GaAlCu$_2$O$_4$ (P-3m1) was studied in DFT (PBE), where its lowest optical phonon at the zone centre (negative if imaginary) equals 62.46 cm⁻¹. A freestanding sheet of Mn$_2$SbPSe$_6$ was studied in DFT (PBE), where its lattice constant a equals 6.515 Å, its mean distance to the nearest neighbour equals 2.439 Å and its height between the outermost atoms equals 3.559 Å. dolomite-type CaB$_2$SnO$_6$ was studied in DFT (PBEsol), where its static dielectric constant equals 9.1. Within WC, Ni$_3$CoHf$_2$Si$_4$ (C222) (remark: doubtful: it includes the strain energy of another functional's geometry) is found to have a formation energy of -0.80 eV/atom. Ga$_2$Y (P6/mmm) (uniaxially strained by +1.5% along [0001]) was studied in r2SCAN meta-GGA, where its mean transverse strain equals -0.160 %. Within rev-vdW-DF2, Al2PAs (Cm) (+0.5% uniaxial strain along [100]) (remark: doubtful: it includes the strain energy of another functional's geometry) is found to have an energy relative to the unstrained cell of -0.199 meV/atom. NiMn$_2$Rb$_2$O$_4$ (C2/c) was studied in r2SCAN meta-GGA, where its magnetic moment equals 0.00 μB/atom. ZnHgSTe (P3m1) ((0001) plane strained biaxially by +1.5%, remaining dimensions unchanged) was studied in revPBE, where its energy relative to the unstrained cell equals 4.441 meV/atom and its mean in-plane stress, positive in tension equals 1.482 GPa. Ni$_2$PdSi$_3$ (P4mm) (uniaxially strained by +1% along [100]) was studied in MACE-MPA-0 (machine-learned potential), where its volume equals 12.4 Å³/atom. SmGdSe3 (Pnma) was studied in PBE+U, where its formation energy equals -2.15 eV/atom. FeCuK$_2$H$_6$ (P4/mmm) was studied in DFT (PBEsol), where its volume equals 10.5 Å³/atom. Mg3GaAlO6 (R3m) was studied in r²SCAN+rVV10, where its calculated band gap equals 3.77 eV.